First-principles data

crystal  symmetry  system  functional  result
Al2Se5  I4/m  -2% uniaxial strain along [100]  r2SCAN  lattice parameter c 6.426 Å; theoretical density 4.305 g/cc; average nearest-neighbor distance 2.450 Å; distance from selenium to the closest atom in its first coordination shell 2.414 Å; distance from selenium to the furthest atom in its first coordination sphere 2.679 Å; mean strain normal to the load axis -0.005 %
Al3B2P3As2  R3m  -  PBEsol  polycrystalline shear wave velocity 4.139 km/s; Debye temperature from elastic constants 526.0 K